Simulation summary

- hafnium vanadium carbide Hf₂V₂C₃ (C2/m, no. 12), (001) face, thickness t = 10.0 Å: DFT-HSE06 computed band gap 0.00 eV
- Ge₂STe (100) surface (P2₁/m, no. 11), thickness t = 17.3 Å: MACE-MPA-0 (machine-learned potential) (remark: doubtful: the cells may differ in a second way, such as a distortion that only some of them made, so their differences needn't come from the stated change) surface energy 0.04 J/m2
- YAl intermetallic (Cmcm, no. 63), (001) face, thickness t = 6.6 Å: DFT-r2SCAN (remark: doubtful: it includes the strain energy of another functional's geometry) surface energy 1.20 J/m2
- CaPtAl (P4/nmm), Na substituting for Ca, 1 in 8: DFT-PBEsol density of states within about 0.4 eV of the Fermi level 0.481 states/eV per atom
- PbGeP2O8 (C2/c), In substituting for Ge, 1 in 4: DFT-PBEsol (remark: doubtful: the moment doesn't fit the electron count, so bands are partly filled on this k-mesh) net spin moment of the cell 0.841 μB, largest spin moment on one atom 0.053 μB
- cesium lanthanum silver iodide Cs₂LaAgI₆, (101̄0) slab, ~7 Å thick: HSEsol computed band gap 3.57 eV
- Mo (Pm3̄n, no. 223): r2SCAN+SOC density of states within about 0.2 eV of the Fermi level 0.517 states/eV per atom
- Pb₈Mg₂TeS₅Se₄ (Amm2, no. 38): DFT-HSE06 (remark: doubtful: the cell and its end members may not have kept one structure) energy of mixing from Pb4MgS3Se2 and Pb4MgTe3Se2 in the I4mm structure 23.55 meV/atom
- Mg₂SiGeO₆ (C2/m, no. 12): DFT-PBEsol mean electron effective mass 0.35 m_e
- Pt7Pd2 (P-31m), (0001) surface, 13.5 Å film: DFT-r2SCAN density of states within about 0.2 eV of the Fermi level 1.970 states/eV per atom
- lutetium scandium oxide LuScO₃ (P6₃/mmc, no. 194), (112̄0) face, thickness t = 7.0 Å: DFT-r2SCAN ionization energy 5.02 eV
- Ba3ZnN2O (P4/mmm), P substituting for N, 1 in 8: DFT-HSE06 substitution energy -0.77 eV
- hafnium nickel antimonide HfNi₆Sb (P4/mmm, no. 123): vdW-DF3-opt1 density of states within about 0.4 eV of the Fermi level 0.538 states/eV per atom
- CoAsS (010) surface (Pmn2₁, no. 31), thickness t = 9.1 Å: HISS (remark: doubtful: this k-mesh is coarse for a metal) work function 4.83 eV
- ScTiPd₆ intermetallic (P4/mmm, no. 123), Pd-site Co (Co_Pd) (next to 8 Pd and 4 Ti), sublattice concentration 1/24: BEEF-vdW spin polarisation near the Fermi level -22.76 %, largest spin moment on one atom 1.634 μB
- magnesium copper selenide MgCu₂Se₂ (R3̄m, no. 166), (112̄0) face, thickness t = 11.7 Å: rev-vdW-DF2 electron affinity 4.62 eV
- palladium bromide PdBr₃ (C2/m, no. 12), two-dimensional crystal, 2-layer slab: HSE06+D3(BJ) computed band gap 0.00 eV
- calcium manganese bismuth oxide Ca₂MnBiO₆ (C2/m, no. 12): DFT (LDA) (remark: not the ground state) net magnetic moment 0.30 μB/atom
- MnAl intermetallic (Pmma, no. 51), (100) face, thickness t = 21.3 Å: DFT-PBEsol surface energy 1.94 J/m2
- Ta11Nb (Cmmm), (010) surface, 7.0 Å film: SevenNet-l3i5 (machine-learned potential) surface energy 1.95 J/m2
- RuRh₃Co₂Al₆ intermetallic (P4/mmm, no. 123), neutral Co vacancy (V_Co), 48-atom cell, μi = μi(pure element): DFT-PBEsol formation energy 1.47 eV
- YFeF6 (C2/m), sheet, 1 layer: r2SCAN+rVV10 largest spin moment on one atom 4.180 μB
- ScAuIn intermetallic (P6₃/mmc, no. 194), (101̄0) face, thickness t = 12.4 Å: DFT-r2SCAN density of states within about 0.2 eV of the Fermi level 0.586 states/eV per atom
- sodium platinum sulfide Na₂PtS₂ (Immm, no. 71), (010) face, thickness t = 6.6 Å: r2SCAN+D3(BJ)-ATM computed band gap 1.67 eV